Formula  Case  Method  Remark  Isotropic ¹¹⁹Sn hyperfine coupling a [MHz]  Axial ¹¹⁹Sn hyperfine coupling b (A∥ = a + 2b) [MHz]
rutile SnO₂  point defect Cd_Sn, charge 0, spin 1, about D2h symmetry, nucleus: Sn with 6 O at 2.06 Å, 7.07 Å from the atom with the most spin, mean of 2 alike  DD-PBE0 on HSE06 geometries  the isotropic part lacks core polarization  24.1  -1.64